First-principles data

compound  system  functional  result
wz-AlN with B on 25% of all cation sites, added plane by plane to adjacent (0001) layers  Al₃₆B₁₂N₄₈ periodic cell, no epitaxial constraint, relaxed lattice  r²SCAN+rVV10  Bader charge of B (average) 2.28 e; Bader charge of Al (average) 2.50 e; Bader charge of N (average) -2.45 e
antipolar orthorhombic (Pbca) ZrO2 with B on 12.5% of the cation sites and compensating vacancies on 3.12% of the O sites  stress-free, one quasi-random Zr28B4O62 cell  r²SCAN+rVV10  Bader charge of B (average) 2.42 e; Bader charge of Zr (average) 2.69 e; Bader charge of O (average) -1.37 e